* HfSb2SeS4 [C2/m], no spin: r2SCAN+rVV10 calculated density 5.39 g/cc, cohesive energy E_c 4.24 eV/atom
* RbOCN [Ima2]: r2SCAN+rVV10 E_form -1.1 eV/atom